Computed values

Cs<sub>2</sub>RbFeF<sub>6</sub> [#225], (110) slab, 6.5 Å film
functional: r2SCAN
magnetic moment: 0.50 μB per atom